{"formula": "RhRb2F6", "sg": "P-3m1", "xc": "r²SCAN", "density ρ [g/cm³]": 4.45, "decomposition energy ΔEd (compound minus competing phases) [meV atom⁻¹]": -95, "atomization energy per atom [eV/atom]": 3.82}
{"formula": "Ag5NdAs2", "sg": "P4/nmm", "xc": "r²SCAN", "density ρ [g/cm³]": 8.85, "decomposition energy ΔEd (compound minus competing phases) [meV atom⁻¹]": 15, "N(EF) [per eV per atom]": 0.17}